First-principles data

crystal; case; method; remark; reaction energy relative to the separated reactants [eV]; best-site reaction energy, separated reactants to product (best of the sites found) [eV]
Ru(0001) clean surface; reaction InMe3 → InMe2* + Me* (dissociative adsorption), 1.01 nm² cell; RPBE//r2SCAN+rVV10; not checked against measurements; -1.19; -1.28